Calculated properties

1. bare TiN(100) surface, reaction phenol → C6H5O* + H* (by C-H scission, with the H going to the surface's N), 1.16 nm² supercell, gas pressure 10 Pa: transition-state theory on optB88-vdW//r²SCAN+rVV10 (remark: r2SCAN+rVV10 missed its lab check on sticking probabilities; with estimated vibrations) log10 of the rate constant from the adsorbed state in s⁻¹ at 250 °C 0.3
2. bare Ru(0001), reaction [C4H7O]* + Ru(dmbd)(CO)3 → [C4H7O]Ru(dmbd)(CO)2* + CO (Ru(dmbd)(CO)3 = tricarbonyl(2,3-dimethylbutadiene)ruthenium) at a full inhibitor layer of butanal (bound by butanal → C4H7O* + ½ H2; 3.8 per nm²), 1.57 nm² cell, gas at 10 Pa: transition-state theory on optB88-vdW//r²SCAN+rVV10 (remark: not checked against measurements; from a constrained structure, not a true saddle; the constraint may raise the top; the products lie above the transition state; with estimated vibrations) log10 of the rate constant from the adsorbed state in s⁻¹ at 250 °C -10.3
3. clean (110) surface of tungsten, reaction [C4H7O]* + Mo(PhEt)2 → [C4H7O]Mo(PhEt)* + PhEt (Mo(PhEt)2 = bis(ethylbenzene)molybdenum) at a full inhibitor layer of butanal (bound by butanal → C4H7O* + ½ H2; 4.0 per nm²), less one molecule per cell,, 1.48 nm² supercell, gas pressure 10 Pa: transition-state theory on optB88-vdW//r²SCAN+rVV10 (remark: not checked against measurements; from a constrained structure, not a true saddle; the true top may be higher; with estimated vibrations) log10 of the rate constant from the adsorbed state in s⁻¹ at 250 °C -2.9
4. amorphous SiO<sub>2</sub> surface with an OH density of 4.1 nm⁻², reaction [C2H3O2]* + Ru(acac)2(CO)2 → [C2H3O2]Ru(acac)2(CO)* + CO (Ru(acac)2(CO)2 = bis(acetylacetonato)dicarbonylruthenium) at a full inhibitor layer of acetic acid (bound by AcOH + OH* → C2H3O2* + H2O; 3.4 per nm²), 1.45 nm² supercell, gas pressure 10 Pa: transition-state theory on ωB97M-V//r²SCAN+rVV10 (remark: not checked against measurements; an unconfirmed saddle; crowded by its periodic images; one patch of a glass that a learned potential made; the slab has a lower form; with estimated vibrations) log10 of the rate constant from the adsorbed state in s⁻¹ at 250 °C -8.9
5. clean (110) surface of molybdenum, reaction MoO2Cl2 → MoO2Cl* + Cl* at a full inhibitor layer of butylphosphonic acid (bound by BuPO3H2 → PC4H10O3* + ½ H2; 5.9 per nm²), 1.54 nm² supercell, gas pressure 10 Pa: transition-state theory on optB88-vdW//r²SCAN+rVV10 (remark: not checked against measurements; from a constrained structure, not a true saddle; its electronic state is in doubt; the adsorbed precursor is ionized, so this holds only at about one per cell; the inhibitors move aside, over an unknown barrier; with estimated vibrations) log10 of the rate constant from the adsorbed state in s⁻¹ at 400 °C -33.2
6. a-Si<sub>3</sub>N<sub>4</sub> with 4.3 NH<sub>2</sub>/nm² and 4.3 NH/nm², reaction [C5H7O2]* + HfCl4 → Cl* + [C5H7O2]HfCl3 at a full inhibitor layer of acetylacetone (enol) (bound by Hacac + NH2* → C5H7O2* + NH3; 3.4 per nm²), 1.16 nm² supercell, gas pressure 10 Pa: transition-state theory on ωB97M-V//r²SCAN+rVV10 (remark: not checked against measurements; its edge-sharing tetrahedra may be unusually reactive; one patch of a glass that a learned potential made; the slab has a lower form; with estimated vibrations) log10 of the rate constant from the adsorbed state in s⁻¹ at 250 °C -16.5
7. hydroxylated monoclinic HfO2(-111), with 2.3 terminal OH and 2.3 bridging OH per nm², reaction SiMe3(NMe2) → SiMe3* + NMe2* (with further changes of bonds; SiMe3(NMe2) = (dimethylamino)trimethylsilane), 1.31 nm² cell, gas at 10 Pa: transition-state theory on optB88-vdW//r²SCAN+rVV10 (remark: r2SCAN+rVV10 missed its lab check on sticking probabilities; a lower path may exist; with estimated vibrations) log10 of the rate constant from the adsorbed state in s⁻¹ at 250 °C 0.7
8. dimerized Si(100)-(2×1) surface saturated with one H atom per dimer atom, reaction SnCl4 → SnCl3* + Cl*, 1.18 nm² supercell, gas pressure 10 Pa: transition-state theory on HSE06-D3(BJ)//r²SCAN+rVV10 (remark: r2SCAN+rVV10 missed its lab check on sticking probabilities; with estimated vibrations) log10 of the rate constant from the adsorbed state in s⁻¹ at 250 °C -4.9
9. amorphous Al2O3 with 7.2 OH per nm², carrying the product of Mo(cht)(CO)3 → Mo(cht)(CO)2* + CO, reaction Mo(cht)(CO)2* + H2 → MoH(CO)2(cht·H)*, 1.11 nm² supercell, gas pressure 10 Pa: transition-state theory on rev-vdW-DF2//r²SCAN+rVV10 (remark: not checked against measurements; a higher saddle may lie on the way; one patch of a glass that a learned potential made; the slab has a lower form; with estimated vibrations) log10 of the rate constant from the adsorbed state in s⁻¹ at 250 °C 0.6
10. bare Pt(111), reaction HfCp2Me2 → Hf(C5H5)2Me* + Me* (HfCp2Me2 = bis(cyclopentadienyl)dimethylhafnium), 1.07 nm² cell, gas at 10 Pa: transition-state theory on optB88-vdW//r²SCAN+rVV10 (remark: r2SCAN+rVV10 missed its lab check on sticking probabilities; a lower path may exist; a lower, reacted state exists; its electronic state is in doubt; with estimated vibrations) log10 of the rate constant from the adsorbed state in s⁻¹ at 250 °C 10.7
11. m-ZrO<sub>2</sub>(-111) hydroxylated with 4.5 bridging OH nm⁻², reaction [C5H13O2Si]* + HfCl4 → Cl* + [C5H13O2Si]HfCl3* at a full inhibitor layer of trimethoxy(propyl)silane (bound by Si(nPr)(OMe)3 + H* → SiC5H13O2* + CH4O; 2.3 per nm²), less one molecule per cell,, 1.33 nm² supercell, gas pressure 10 Pa: transition-state theory on HSE06-D3(BJ)//r²SCAN+rVV10 (remark: not checked against measurements; with estimated vibrations) log10 of the rate constant from the adsorbed state in s⁻¹ at 250 °C -20.4
12. amorphous TiO<sub>2</sub> surface with an OH density of 4.1 nm⁻², reaction O-H* + Hf(NMe2)4 → O-Hf(NMe2)3* + HNMe2 (Hf(NMe2)4 = tetrakis(dimethylamido)hafnium) at a full inhibitor layer of butylphosphonic acid (bound by BuPO3H2 + OH* → PC4H10O3* + H2O; 3.4 per nm²), less one molecule per cell,, 1.46 nm² supercell, gas pressure 10 Pa: transition-state theory on optB88-vdW//r²SCAN+rVV10 (remark: not checked against measurements; an unconfirmed saddle; one patch of a glass that a learned potential made; the reference layer relaxed to a lower form; with estimated vibrations) log10 of the rate constant from the adsorbed state in s⁻¹ at 250 °C 3.2
13. clean (111) surface of copper, reaction [C4H9S]* + CoCp2 → C5H5* + [C4H9S]Co(C5H5) (CoCp2 = bis(cyclopentadienyl)cobalt) at a full inhibitor layer of butanethiol (bound by BuSH → C4H9S* + ½ H2; 6.1 per nm²), 1.48 nm² supercell, gas pressure 10 Pa: transition-state theory on optB88-vdW//r²SCAN+rVV10 (remark: not checked against measurements; an inhibitor lifts off the surface, over an unknown barrier; from a constrained structure, not a true saddle; with estimated vibrations) log10 of the rate constant from the adsorbed state in s⁻¹ at 250 °C -25.2